Crystal & Space group & Case & Theory & Result \\
\hline
FeB-type TiSi & - & (001)-plane biaxial strain: -0.75% & DFT-PBE & maximum first-shell bond length around silicon 2.763 Å; out-of-plane strain ε$_{⊥}$ for the (001) orientation 0.380 % \\
Ti$_{8}$Si$_{7}$Ge & P2/m & under uniaxial strain of -1.2% in the [100] direction & DFT-PBE & maximum first-shell bond length around silicon 2.854 Å; average lateral strain 0.370 % \\
Ge$_{3}$SiO$_{8}$ & P2 & under uniaxial strain of +3% in the [100] direction & DFT-PBE & maximum first-shell bond length around silicon 1.870 Å; average lateral strain -0.719 % \\
HfSn$_{2}$SiO$_{8}$ & Cmm2 & under uniaxial strain of -1.5% in the [010] direction & DFT-PBEsol & maximum first-shell bond length around silicon 1.824 Å; average lateral strain 0.152 % \\